## Ba2Sr2P2O (I4/mmm), (100) surface, 12.1 Å film
SevenNet-l3i5 (machine-learned potential) results
surface energy: 0.6 J m⁻²

## Pt8PdAl2 (C2/m), (001) face, thickness t = 5.9 Å
vdW-DF3-opt2 results
remark: doubtful: it includes the strain energy of another functional's geometry
surface energy: 2.0 J m⁻²

## NaRhS2 (P-3m1), (11-20) face, thickness t = 7.2 Å
DFT (r2SCAN) results
surface energy: 1.1 J m⁻²

## SnGeO4 (C2/m), (001) surface, 14.8 Å film
hybrid DFT (HSE06) results
surface energy: 0.6 J m⁻²

## Ag (elemental silver) (Fm-3m), (311) face, thickness t = 4.9 Å
r2SCAN+SOC results
remark: doubtful: it includes the strain energy of another functional's geometry
surface energy: 1.1 J m⁻²
observed: Ag (Fm-3m): mean surface energy 1.14 J/m² (crystal-vapor)

## Au3Ag4 (Immm), (010) face, thickness t = 10.2 Å
EAM (force field) results
surface energy: 1.0 J m⁻²

## MgHfZrZn (P4mm), (110) face, thickness t = 6.5 Å
DFT (r2SCAN) results
surface energy: 1.6 J m⁻²

## L12 ZrPt3 (Pm-3m), (111) surface, 9.2 Å film
EAM (force field) results
surface energy: 1.7 J m⁻²

## Ba2Cu3O5 (Cmmm), (100) face, thickness t = 7.9 Å
DFT-LDA results
remark: doubtful: it includes the strain energy of another functional's geometry
surface energy: 1.0 J m⁻²

## Sc2Ni2Si (C2/c), (010) face, thickness t = 7.5 Å
MACE-MPA-0 (machine-learned potential) results
surface energy: 1.6 J m⁻²

## Hf2ZrNi (P4/mmm), (110) surface, 6.7 Å film
WC results
remark: doubtful: it includes the strain energy of another functional's geometry
surface energy: 2.0 J m⁻²

## NaAg2AsO4 (I-42m), (100) face, thickness t = 9.9 Å
DFT (PBEsol) results
surface energy: 0.6 J m⁻²

## RhPSe (P2_13), (110) face, thickness t = 8.2 Å
SevenNet-l3i5 (machine-learned potential) results
surface energy: 1.2 J m⁻²

## Hf2TiN3 (P2_1/m), (100) face, thickness t = 10.8 Å
DFT (r2SCAN) results
surface energy: 2.6 J m⁻²

## BaIr4In6 (I-42m), (001) face, thickness t = 9.9 Å
PET-MAD-S 1.6 (machine-learned potential) results
surface energy: 1.3 J m⁻²

## YNi2Ga (R-3m), (11-20) face, thickness t = 12.3 Å
r2SCAN-L results
remark: doubtful: it includes the strain energy of another functional's geometry
surface energy: 1.5 J m⁻²

## RhPt2 (I4_1/amd), (001) face, thickness t = 11.6 Å
DFT-LDA results
remark: doubtful: it includes the strain energy of another functional's geometry
surface energy: 2.8 J m⁻²

## Ba3Si2As4 (C2/c), (001) face, thickness t = 12.9 Å
DFT (r2SCAN) results
surface energy: 0.4 J m⁻²

## CaYPd4Al2 (P-6m2), (11-20) surface, 10.8 Å film
DFT (PBEsol) results
surface energy: 1.4 J m⁻²

## Pt5Ge2 (C2/c), (001) surface, 11.1 Å film
DFT (r2SCAN) results
surface energy: 1.7 J m⁻²

## MgAl2B6 (P6/mmm), (10-10) face, thickness t = 13.6 Å
hybrid DFT (HSE06) results
remark: doubtful: it includes the strain energy of another functional's geometry
surface energy: 3.0 J m⁻²

## Pd3Au (I4/mmm), (100) face, thickness t = 5.9 Å
MACE-MPA-0 (machine-learned potential) results
surface energy: 1.4 J m⁻²

## In (indium) (P4_132), (001) face, thickness t = 4.0 Å
WC results
remark: doubtful: it includes the strain energy of another functional's geometry
surface energy: 0.5 J m⁻²
observed: In (phase not stated): mean surface energy 0.674 J/m² (high temperature, printed temperature unit doubtful)

## RuIr4 (I4/m), (110) face, thickness t = 4.3 Å
optB88-vdW results
remark: doubtful: it includes the strain energy of another functional's geometry
surface energy: 3.5 J m⁻²

## Pd6Al5 (Immm), (001) face, thickness t = 12.9 Å
DFT (r2SCAN) results
surface energy: 1.4 J m⁻²

## Nb3W3Mo2 (Immm), (010) surface, 9.0 Å film
DFT (PBEsol) results
surface energy: 3.0 J m⁻²

## VMoMnFeAl (R3m), (11-20) face, thickness t = 8.1 Å
hybrid DFT (HSE06) results
remark: doubtful: it includes the strain energy of another functional's geometry
surface energy: 3.0 J m⁻²

## hcp cobalt (P6_3/mmc), (0001) face, thickness t = 9.9 Å
DFT (r2SCAN) results
surface energy: 2.3 J m⁻²
observed: Co (β (HCP), P63/mmc): mean surface energy 2.1 J/m²

## V2Mo5 (C2/m), (001) face, thickness t = 20.4 Å
r2SCAN+rVV10+SOC results
remark: doubtful: it includes the strain energy of another functional's geometry
surface energy: 3.8 J m⁻²

## InAlO3 (R3c), (11-20) surface, 10.3 Å film
hybrid DFT (HSE06) results
surface energy: 1.4 J m⁻²

## Ba2PtSi (Amm2), (010) face, thickness t = 10.1 Å
r2SCAN+SOC results
remark: doubtful: it includes the strain energy of another functional's geometry
surface energy: 0.6 J m⁻²

## NaCuF3 (sodium copper trifluoride) (Pnma), (001) face, thickness t = 8.1 Å
DFT (PBEsol) results
remark: doubtful: the cell isn't fully relaxed
surface energy: 0.3 J m⁻²